DFT results

When the band of the bend of OH bonded to Si (mixed with the Si-O stretch of OH bonded to Si; motion of the slab's own bonds; the higher in wavenumber of 2 such; 4 modes per cell) at the reacting site before the step O-SiMe3* + WF6 → O-WF5* + SiMe3F (earlier: SiMe3(NMe2) binds at O-H and loses NMe2 as HNMe2) on α-cristobalite SiO2(101) with 4.9 single silanols per nm² (1.6 nm² cell) is calculated with r2SCAN+rVV10 (remark: not checked against measurements), the IR intensity per cell with the field normal to the surface is 22 km/mol.